Computed values

- α-cristobalite SiO2(101) with 4.9 single silanols per nm², reaction La-O-H* + AlMe3 → La-O-AlMe2* + CH4 (next cycle's ligand exchange; following O-H* + LaCp3 → O-La(C5H5)2* + CpH and then O-La(C5H5)2* + H2O → O-La(C5H5)(OH)* + CpH and then O-La(C5H5)(OH)* + H2O → O-La(OH)2* + CpH; the grafted La is bonded to two O and two OH of the surface), 1.63 nm² cell: transition-state theory on HSE06-D3(BJ)//r2SCAN+rVV10 (remark: r2SCAN+rVV10 missed its lab check on barriers; the starting surface has a lower form) log10(k/s⁻¹) from the adsorbed state at 100 °C -0.5, log10(k/s⁻¹) from the adsorbed state at 200 °C 2.5, log10(k/s⁻¹) from the adsorbed state at 300 °C 4.5, log10(k/s⁻¹) from the adsorbed state at 400 °C 5.9
- otherwise Cl-covered Si(001)-2×1, reaction Si2Cl6(g) → Si2Cl5* + Cl* (dissociative adsorption) at the two atoms of one dimer (bare Si and bare Si), 2.36 nm² cell: transition-state theory on HSE06-D3(BJ)//r2SCAN+rVV10 with a ωB97M-V cluster correction (remark: r2SCAN+rVV10 missed its lab check on barriers) log10(k/s⁻¹) from the adsorbed state at 800 °C 9.0, log10(k/s⁻¹) from the adsorbed state at 1000 °C 9.5
- β-Si3N4(0001) with 6.0 NH2 and 6.0 NH per nm², etch step (*N)HfF3 + HF(g) + H2O(g) → *NH + HfF4(g) + H2O(g) (HF breaking the last Hf-N back bond, with H2O as the proton's relay; once the site has reacted with 2 HF; Hf in place of the reacting Si atom; the site also has a dative bond to *NH2), 1.50 nm² cell: transition-state theory on HSE06-D3(BJ)//r2SCAN+rVV10 with a ωB97M-V cluster correction (remark: r2SCAN+rVV10 missed its lab check on barriers; a higher saddle may lie on the way; the products lie above the transition state) log10(k/s⁻¹) for barrier crossing from the adsorbed state at 25 °C -7.7, log10(k/s⁻¹) for barrier crossing from the adsorbed state at 250 °C 0.7, log10(k/s⁻¹) for barrier crossing from the adsorbed state at 600 °C 5.2